First-principles data

Formula & Space group & Case & Theory & Remark & Result \\
\hline
CsCaPO4 & I-4 & (100) surface & DFT (r2SCAN) & - & specific surface energy 0.54 J/m² \\
Y$_{2}$CaO$_{2}$ & I4/mmm & - & r2SCAN+rVV10 & - & shear modulus μ 25 GPa; elastic modulus 63 GPa \\
VNb$_{16}$Ni$_{7}$O$_{48}$ & C2 & - & r2SCAN+U & - & mass density 5.57 g/cc; energy relative to competing phases 2 meV atom⁻¹ \\
CuRe8Te8Se8Cl31 & P1 & - & HSE06+D3 & - & computed band gap 2.48 eV \\
(112) CrB-type AlHf surface & Cmcm & - & DFT (r2SCAN) & - & specific surface energy 2.00 J/m² \\
(10$\bar{1}$4) Al$_{3}$CoO$_{6}$ surface & R3 & no spin & r2SCAN+U & may be polar & specific surface energy 2.47 J/m² \\
Ga$_{3}$Au$_{3}$Hf$_{2}$K & P$\bar{6}$m2 & - & r2SCAN+rVV10 & - & mass density 10.59 g/cc; energy relative to competing phases 30 meV atom⁻¹; cohesive energy E$_{c}$ 4.34 eV atom⁻¹; DOS at the Fermi level 0.50 per eV per atom \\
Zr$_{3}$Si & P4$_{2}$/n & - & DFT (r2SCAN) & - & shear modulus μ 59 GPa; elastic modulus 151 GPa \\
CrTlS$_{2}$ & R$\bar{3}$m & - & r2SCAN+rVV10 & - & shear modulus μ 35 GPa; elastic modulus 90 GPa \\
MgSrCs$_{2}$F$_{6}$ & Pm$\bar{3}$m & - & r2SCAN+rVV10 & - & computed direct band gap 7.47 eV \\
CdZnTe2 & P-4m2 & - & r2SCAN+rVV10 & - & net spin moment 0.00 μB per atom \\
Mn$_{4}$Co$_{2}$O$_{11}$ & C2/c & - & r2SCAN+U & - & B$_{0}$ 234 GPa \\
Ce1 Mo6 S2 Se6 & R-3, No. 148 & - & DFT-PBEsol & - & net spin moment 0.00 μB per atom \\
CsAsS & R$\bar{3}$ & - & r2SCAN+rVV10 & - & net spin moment 0.00 μB per atom \\
LiMnPO4 & Imma & - & r2SCAN+U & - & B$_{0}$ 137 GPa \\
Rb$_{3}$As$_{2}$Cl$_{9}$ & P6$_{3}$/mmc & - & DFT (r2SCAN) & - & shear modulus μ 6 GPa; elastic modulus 16 GPa \\
AlCd$_{2}$Ti$_{3}$ & P4mm & - & DFT (r2SCAN) & - & B$_{0}$ 97 GPa \\
Al$_{4}$MgAs$_{4}$Te & Pca2$_{1}$ & - & DD-RSH-CAM with spin-orbit coupling & - & computed E$_{g}$^dir − E$_{g}$ (DD-RSH-CAM) 0.00 eV \\
Ba$_{4}$AsTe$_{2}$Br & I4/mmm & - & r2SCANh & - & net spin moment 0.00 μB per atom \\
(100) Ga$_{2}$CuLi$_{4}$SbS$_{8}$ surface & Pc & - & r2SCAN+rVV10 & - & specific surface energy 0.53 J/m² \\
Zn3Se2S & P3m1 & - & r2SCAN+rVV10 & - & ΔE$_{f}$ -0.87 eV atom⁻¹ \\
Yb3Al2Si3O12 & Ia-3d & - & DFT (r2SCAN) & - & B$_{0}$ 172 GPa \\
PtSr & Fm$\bar{3}$m & - & DFT (r2SCAN) & - & mean atomic volume 28.6 A^3/atom \\
L12 InZr$_{3}$ & - & - & DFT (r2SCAN) & - & mass density 7.25 g/cc; cohesive energy E$_{c}$ 5.17 eV atom⁻¹; DOS at the Fermi level 0.705 per eV per atom \\